First-principles data

Ti$_4$Pt$_3$NiGe$_4$ (No. 160); GGA-PBEsol; electron effective mass m*: 2.10 m_0
PbCdSe$_2$ (No. 156); GGA-PBE (remark: doubtful); electron effective mass m*: 0.37 m_0
LaYNb$_2$O$_8$ (No. 5), +1.12% shear strain between [001] and [010]; optB88-vdW (remark: doubtful); electron effective mass m*: 1.41 m_0
Sc$_5$Al$_3$N$_8$ (No. 6); vdW-DF-C09 (remark: doubtful); electron effective mass m*: 0.30 m_0
Ba$_3$Ti$_2$SnO$_9$ (No. 65); r²SCAN (remark: doubtful); electron effective mass m*: 2.18 m_0
Sn3As4 (P-43m); PBEsol+D3(BJ); electron effective mass m*: 0.24 m_0
In$_3$GaSe$_4$ (No. 156), -1% biaxial strain in the (0001) plane; r²SCAN+D4; electron effective mass m*: 0.12 m_0
AlB2N2P (Amm2); DFT-LDA; electron effective mass m*: 0.34 m_0
Al$_2$AsSb (No. 156), +2% uniaxial strain along [0001]; GGA-PBE (remark: doubtful: the gap is so narrow that the bands may be inverted); electron effective mass m*: 0.08 m_0
Bi$_4$PO$_4$Cl (No. 12); GGA-PBEsol (remark: doubtful: the gap is so narrow that the bands may be inverted); electron effective mass m*: 0.16 m_0
Lu$_2$Ge$_2$O$_5$ (No. 164), at 4.5 GPa; r²SCAN; electron effective mass m*: 0.38 m_0
B$_3$NPAs (No. 156); GGA-PBE (remark: doubtful: the gap is so narrow that the bands may be inverted); electron effective mass m*: 0.31 m_0
Sn$_3$SiO$_8$ (No. 65), +3% biaxial strain in the (100) plane; BLYP; electron effective mass m*: 0.17 m_0
MgCd$_5$S$_6$ (No. 157), +3% uniaxial strain along [0001]; GGA-PBEsol; electron effective mass m*: 0.15 m_0
GeSiO$_4$ (No. 186); DFT-LDA; electron effective mass m*: 0.51 m_0
InAl3O6 (R3); DFT-LDA; electron effective mass m*: 0.36 m_0